Calculated properties

Crystal	Symmetry	Case	Functional	Result
α-Al₄SiC₄	-	Vac_Al migration, ion charge: 3, path: the easiest	r2SCAN on a learned potential's paths	migration energy ΔE_m 1.31 eV
YCuTeS	P2₁/c	N_S center, under the most favorable growth conditions for the defect	r2SCAN with HSE06 band edges	formation energy in the 0 charge state with the Fermi level at the valence band maximum 2.37 eV; formation energy in the -1 charge state with the Fermi level at the valence band maximum 2.38 eV